Calculated properties

We ran DFT (r2SCAN) on SrMg3Cu [P21/m] and found that its Cu 3d orbital occupancy per atom is 9.9 and its barycentre of the filled part of the Cu 3d band referenced to the Fermi energy is -2.98 eV.

When C4H4O2 [P-1] is calculated with r2SCAN+rVV10, the C 2p orbital occupancy per atom is 2.6, the VBM-referenced center of mass of the occupied C 2p partial DOS is -3.82 eV, the H 1s orbital occupancy per atom is 0.6, the VBM-referenced center of mass of the occupied H 1s partial DOS is -4.80 eV, the O 2p orbital occupancy per atom is 4.6 and the VBM-referenced center of mass of the occupied O 2p partial DOS is -3.63 eV.

We ran r2SCAN+U on SrCaCrNbO6 [Pc] and found that its Cr 3d orbital occupancy per atom is 4.1, its VBM-referenced center of mass of the occupied Cr 3d partial DOS is -2.21 eV, its Nb 4d orbital occupancy per atom is 2.6, its VBM-referenced center of mass of the occupied Nb 4d partial DOS is -4.49 eV, its O 2p orbital occupancy per atom is 5.1 and its VBM-referenced center of mass of the occupied O 2p partial DOS is -2.99 eV.

When La2MgZn4In3 [P-4m2] is calculated with DFT (r2SCAN), the In 5s orbital occupancy per atom is 1.4, the barycentre of the filled part of the In 5s band referenced to the Fermi energy is -5.87 eV, the In 5p orbital occupancy per atom is 3.0 and the barycentre of the filled part of the In 5p band referenced to the Fermi energy is -2.29 eV.